Computed values

At the DFT (PBE) level, Mo4SOSe3Te3 (space group Pm) (remark: doubtful: it includes the strain energy of another functional's geometry) shows an energy of mixing from Mo4S2Se3Te3 and Mo4O2Se3Te3 in the Pm structure of 0.076 meV/atom.